Calculated properties

Formula & Symmetry & System & Functional & Remark & Result \\
\hline
Hf2SeSF4 & P4/mmm & +5.4% shear strain between [001] and [110] & GGA-PBE & - & strain energy 4.804 meV/atom; tangential stress 1.327 GPa \\
ScPb2NbO6 & P4/mmm & - & r²SCAN & doubtful & electron effective mass 0.47 m0 \\
MgScGaO4 & R3m & -0.5% uniaxial strain along [0001] & GGA-PBEsol & - & unit-cell parameter a 3.304 Å; c 24.92 Å; density 4.291 g/cc; average distance from each atom to its closest neighbor 1.970 Å; shortest O–neighbor distance in the first coordination shell 1.909 Å; longest O–neighbour distance in the first coordination sphere 2.157 Å \\
Co3Ru2PtSi3 & Amm2 & - & GGA-PBEsol & - & density 9.543 g/cc; average distance from each atom to its closest neighbor 2.357 Å; unit-cell parameter a 3.462 Å; unit cell dimension b 10.52 Å; c 6.290 Å; average distance from the Co site to its first coordination shell 2.593 Å \\